DFT results

Task: estimate the GGA-PBE result for Li4SrSe2I2 (P4/mmm) (+1% uniaxial strain along [110]).
Answer: electron effective mass 0.56 m0

Task: estimate the GGA-PBE result for Mn3CoLi2O8 (#166) (+3% [11-20] uniaxial strain, lateral dimensions fixed).
Answer: net magnetic moment μ 0.57 Bohr magnetons per atom